Task: estimate the RPBE + dilute-defect thermodynamics result for cubic Al2La (Fd-3m, no. 227) (0.2 atomic percent excess aluminum) (remark: the same calculation in r2SCAN missed its lab check on diffusion in compounds; a lower path may exist).
Answer: effective activation energy at 300 °C of diffusion by the La interstitial, formation plus migration 6.62 eV